* AgBiSe₂ (R3̄m): r²SCAN+rVV10 in-plane electron effective mass m*ab 0.21 m₀, effective mass of electrons along the crystallographic c axis 0.42 m₀
* AlSc₇ (Fm3̄m): DFT (r2SCAN) perceptual lightness L* 78, CIELAB red-green coordinate a* 1, yellowness (b*) 11, C* value in CIELAB color space 12